First-principles data

Task: estimate the r2SCAN+rVV10 result for a film of hexagonal TiSe(101̄0) on cubic MgO(100).
Answer: shortest distance across 2.96 Å and interface dipole -0.08 eV

Task: estimate the r2SCAN+rVV10 result for a film of cubic TbHg(110) on cubic DyNiSb(110).
Answer: shortest distance across 2.74 Å and interface dipole 0.13 eV

Q: What does r2SCAN+rVV10 give for a film of cubic YB₆(110) on tetragonal HfO₂(100)?
A: The shortest distance across is 1.46 Å and the interface dipole is 2.32 eV.

Task: estimate the r2SCAN+rVV10 result for a film of tetragonal Zr₅Te₄(100) on cubic GaN(110).
Answer: shortest distance across 2.26 Å and interface dipole -0.57 eV

Q: What does r2SCAN+rVV10 give for a film of tetragonal CoPt(100) on monoclinic HfSe₃(001)?
A: The shortest distance across is 2.46 Å and the interface dipole is -0.25 eV.

Task: estimate the r2SCAN+rVV10 result for a film of cubic C(111) on trigonal CaZn₂P₂(0001).
Answer: shortest distance across 2.00 Å

Task: estimate the r2SCAN+rVV10 result for a film of orthorhombic ZrSi₂(010) on cubic La₂Hf₂O₇(110).
Answer: shortest distance across 2.02 Å and interface dipole 0.60 eV

Task: estimate the r2SCAN+rVV10 result for P63/mmc Ru(0001) on P-4m2 HgCdTe2(100) [zincblende (110)].
Answer: shortest distance across 2.65 Å and interface dipole 0.98 eV

Task: estimate the r2SCAN+rVV10 result for a film of cubic C(110) on monoclinic La₂SiO₅(100).
Answer: shortest distance across 1.45 Å

Q: What does r2SCAN+rVV10 give for a film of cubic Pd(100) on cubic CaF₂(111)?
A: The shortest distance across is 2.35 Å and the interface dipole is 0.83 eV.

Q: What does r2SCAN+rVV10 give for a film of cubic HoTe(100) on tetragonal Sr₃Ti₂O₇(001)?
A: The shortest distance across is 2.01 Å and the interface dipole is 1.98 eV.

Task: estimate the r2SCAN+rVV10 result for a film of orthorhombic V₂C(110) on monoclinic ZrS₃(001).
Answer: shortest distance across 2.21 Å and interface dipole -0.84 eV

Task: estimate the r2SCAN+rVV10 result for a film of hexagonal C(0001) on cubic Ge(100).
Answer: shortest distance across 3.37 Å and interface dipole -0.19 eV

Task: estimate the r2SCAN+rVV10 result for a film of orthorhombic ZrSi(111) on hexagonal BN(0001).
Answer: shortest distance across 3.42 Å and interface dipole 0.53 eV

Q: What does r2SCAN+rVV10 give for a film of hexagonal Ti(101̄0) on orthorhombic AgCu₂PS₄(010)?
A: The shortest distance across is 2.30 Å and the interface dipole is -1.35 eV.

Task: estimate the r2SCAN+rVV10 result for a film of cubic CoAl(110) on monoclinic As₂Se₃(010).
Answer: shortest distance across 2.25 Å and interface dipole -0.21 eV